First-principles data

Ag3Al [Pmmn], (100) surface, 4.6 Å film by r²SCAN → average nearest-neighbor distance 2.779 Å, slab thickness between the outermost nuclei 2.436 Å, min. internuclear distance 2.771 Å
NbSiC2 [P63mc], (11-20) surface plane, 4.8 Å film by GGA-PBEsol → average nearest-neighbor distance 1.878 Å, slab thickness between the outermost nuclei 3.279 Å, min. internuclear distance 1.794 Å
NiCo2Si6 [I4/mmm], (100) surface plane, 7.6 Å film by GGA-PBE (remark: doubtful: the cells may differ in a second way, such as a distortion that only some of them made, so their differences needn't come from the stated change) → average nearest-neighbor distance 2.315 Å, slab thickness between the outermost nuclei 6.056 Å, min. internuclear distance 2.264 Å
Ag3Au, thin (0001)-oriented layer, about 7 Å thick, with Pt for the outermost Ag by GGA-PBE → average nearest-neighbor distance 2.868 Å, height difference Δz between the highest and lowest atoms 4.811 Å, nearest-neighbour distance from a substitution site to the rest of the slab 2.854 Å
SiO2 [Pna21], (010) surface, 14.3 Å film by GGA-PBE → average nearest-neighbor distance 1.607 Å, slab thickness between the outermost nuclei 13.38 Å, min. internuclear distance 1.527 Å
cesium tin(IV) iodide (Cs2SnI6) [Fm-3m], (111) surface plane, 20.0 Å film by r²SCAN → average nearest-neighbor distance 3.157 Å, slab thickness between the outermost nuclei 17.01 Å, min. internuclear distance 2.874 Å
PtZrSi2 [Pmc21], (010) surface plane, 13.9 Å film by GGA-PBEsol → average nearest-neighbor distance 2.532 Å, slab thickness between the outermost nuclei 12.82 Å, min. internuclear distance 2.444 Å
ZrHf2C3 [Immm], (001) surface plane, 19.6 Å film by GGA-PBEsol → average nearest-neighbor distance 2.272 Å, slab thickness between the outermost nuclei 17.92 Å, min. internuclear distance 2.170 Å